Calculated properties

DFT (r2SCAN) gives VFe2Pd (P4/mmm) a real permittivity ε′ at 633 nm of 6.4 and an imaginary dielectric function ε2(633 nm) of 36.